formula, symmetry, theory, mean atomic volume [Å³/atom]
orthorhombic Mn₆AlGa₂Si₃, Immm, MACE-MPA-0 (machine-learned potential), 13